Simulation summary

Within r2SCAN+rVV10//rev-vdW-DF2, O3 on Ru(0001) with 1.3 hfac nm⁻² preadsorbed (1.59 nm² cell, hfac: hexafluoroacetylacetonate) (remark: the same calculation in rev-vdW-DF2 missed its lab check on clean surfaces; an adsorbed state may be short-lived; only a state on top of the layer, and a chemisorbed one may have been missed; it may split as it lands) is found to have an adsorption energy (negative if bound) of -0.27 eV.
Within B2GP-PLYP-D3(BJ)//ωB97X-D3(BJ), the gas-phase dissociative ionization e⁻ + Mo(vtms)(CO)5 → Mo(vtms)(CO)4⁺ + CO + 2 e⁻ (vtms: vinyltrimethylsilane) (remark: not checked against measurements; a structure keeps a stray imaginary mode) is found to have a thermochemical threshold energy at 0 K of 8.82 eV.
The tin–strontium complex (Sn_Hf–Sr_Hf) in m-hafnium oxide (charge -1, spin 1/2, about C1 symmetry, nucleus: Hf with 7 O at 2.03 to 2.29 Å, 2.14 Å from the atom with the most spin) was studied in r2SCAN on HSE06 geometries (remark: this charge is never the stable one; the isotropic part lacks core polarization), where its isotropic ¹⁷⁷Hf hyperfine coupling a equals -7.97 MHz and its axial ¹⁷⁷Hf hyperfine coupling b (A∥ = a + 2b) equals 1.34 MHz.
the short-circuited TiN(111)/wz-Al0.67Sc0.33N(0001)/TiN(111) heterostructure with each electrode terminated by its Ti plane (8 cation planes thick, ordered alloy with zigzag chains of the rarer cation, rock-salt TiN strained to fit the film, abrupt single-domain model, with Ta in place of the metal of the electrode's first plane at its top interface, polarized away from the top interface) was studied in TASK on r2SCAN+rVV10 geometries (remark: the same calculation in HSE06 missed its lab check; the electrode is strained by up to 5.6%; an electrode reconstructed), where its electron barrier (interface that the polarization points away from) equals 1.01 eV, its electron barrier (interface that the polarization points toward) equals 2.08 eV, its hole barrier (interface that the polarization points away from) equals 3.02 eV and its hole barrier (interface that the polarization points toward) equals 1.95 eV.
Si-Si bond oxidation by H2O2 in water (silicon cluster model Si(OH)3-SiH(SiH3)2) (3 further explicit waters, etchant at 1 mol/L, multistep oxidation) was studied in ωB97M-V/SMD//B3LYP-D4 (remark: this method missed its lab check), where its Gibbs energy barrier at 25 °C (largest rise from the reactants or any minimum reached first) equals 103.0 kJ/mol, its log10 of the Eyring rate per bond in s⁻¹ (25 °C, 1 mol/L of etchant) equals -5.3 and its log10 of the second-order Eyring rate constant per bond in L mol⁻¹ s⁻¹ (25 °C, dilute limit) equals -5.3.
Within rev-vdW-DF2, MoF5* → MoF4* + F* on I-precovered, Si-terminated tetragonal MoSi2(112) (5.6 I/nm²) (1.24 nm² cell) (remark: this method missed its lab check on clean surfaces' barriers; the surface itself rearranges; the layer rearranges into a higher form than its reference, and a lower one may exist; the search may have missed a lower arrangement of the layer; it binds differently on the clean surface; further bonds break past the saddle) is found to have an energy of the transition state less that on the clean surface, both relative to the gas of 2.11 eV.
Within HSE06, C on O's site in rutile SnO2 (P42/mnm) (charge +3, spin 1/2, about C1 symmetry) (remark: this charge is never the stable one; a lower, rearranged state exists) is found to have a net spin on all the C atoms of 0.49 electrons, a net spin on all the O atoms of 0.38 electrons and a net spin on all the Sn atoms of 0.13 electrons.
Within rev-vdW-DF2, N adatom on Si-terminated NbSi2(10-12) at an Si precoverage of 3.9 nm⁻² (1.53 nm² cell) (remark: this method missed its lab check on clean surfaces; the surface itself rearranges; the search may have missed a lower arrangement of the layer) is found to have a formation energy (against NH3(g) and H2(g)) of -0.23 eV and a change in adsorption energy from the clean surface (positive if weaker) of 0.17 eV.
An O atom (in C3H8O2Ti; bonded to C and Ti) of the adsorbed product of the step (O)2Ti(OiPr)2* + H2O → (O)2Ti(OH)(OiPr)* + iPrOH (earlier: Ti(OiPr)4 binds at O-H and loses OiPr as iPrOH, then the grafted group loses OiPr as iPrOH to another O-H) on hydroxylated anatase TiO2(001), with 4.7 terminal OH per nm² (coverage 0.78 per nm²) was studied in HSE06 ΔSCF on r2SCAN+rVV10 geometries (remark: its lab check passed, but had no case like this; the real surface's full reconstruction is left out; the product may have lower forms), where its core-level O 1s binding energy (from the vacuum level of the adsorbate-free surface, calibrated to one measured line) equals 536.50 eV and its core-level O 1s binding-energy shift (relative to the substrate's own line) equals 0.74 eV.
Within LDA + Landauer transport, Co_Al at the Σ5(210)[001] STGB in RuAl (CsCl structure) (0.84 solute atoms per nm²) (remark: the same calculation in r2SCAN missed its lab check on pure metals' clean boundaries; what a magnetic solute adds depends strongly on the functional; the functionals differ on the solute's moment; may not be converged) is found to have a specific resistance of one spin channel alone (spin up) of 3.54 fΩ m² and a specific resistance of one spin channel alone (spin down) of 3.42 fΩ m².
an As vacancy in the interfacial region of pseudomorphic In0.5Al0.5As on In0.5Ga0.5As(001) (2.2 Å into the In0.5Al0.5As from interface 1, at a site bonded to 2 Al + 2 In) was studied in TASK (remark: one site in one model; a metastable level in HSE06; the same calculation in HSE06 missed its lab check), where its transition level above valence band of In0.5Ga0.5As (+1/0) equals 0.79 eV and its transition level above valence band of In0.5Ga0.5As (0/-1) equals 0.55 eV.
The etch step (*Ge)GeF3 + HCl(g) → *GeH + GeClF3(g) (HCl breaking the last Ge-Ge back bond; once the site has reacted with 2 F2) on (111) surface of germanium with one F atop every top-layer Ge atom (1.25 nm² cell) was studied in rev-vdW-DF2//r2SCAN+rVV10 (remark: not checked against measurements; an adsorbed atom starts beneath the surface; other bonds change too), where its reaction energy (from the separated reactants to the separated products) equals 0.70 eV and its reaction energy (from the separated reactants to the adsorbed products, before desorption) equals 0.22 eV.